r2SCAN run on Ba2PN3 (space group Cmce) finished: calculated smallest valence-to-conduction band separation at the same k-point = 1.79 eV
HSE06 run on ZnHgMg2Se4 (space group I-42m) finished: calculated smallest valence-to-conduction band separation at the same k-point = 2.13 eV, calculated fundamental gap including spin–orbit effects = 2.00 eV, calculated direct band gap with SOC = 2.00 eV
HSE06 run on AcCeK2Te4 (space group P2/m) finished: calculated smallest valence-to-conduction band separation at the same k-point = 2.36 eV
HSE06 run on TlAl3(BO3)4 (space group R32) finished: calculated smallest valence-to-conduction band separation at the same k-point = 3.40 eV, calculated fundamental gap including spin–orbit effects = 3.25 eV, calculated direct band gap with SOC = 3.42 eV
HSE06 run on Ca3O6S (space group Cmc2_1) finished: calculated smallest valence-to-conduction band separation at the same k-point = 4.38 eV, calculated fundamental gap including spin–orbit effects = 4.38 eV
HSE06 run on Na3Fe3P4O16 (space group C2/c) finished: calculated smallest valence-to-conduction band separation at the same k-point = 3.76 eV
HSE06 run on InCe2S5 (space group Pbam) finished: calculated smallest valence-to-conduction band separation at the same k-point = 0.63 eV
HSE06 run on Ag2ScO4 (space group C2/c) finished: calculated smallest valence-to-conduction band separation at the same k-point = 1.54 eV